| Formula | Case | Functional | Substitutional energy [eV] |
|---|---|---|---|
| minium (lead(II,IV) oxide) | Cd-for-Pb substitution (CdPb) (3-fold site), 1 in 12 | HSE06 hybrid DFT | 0.94 |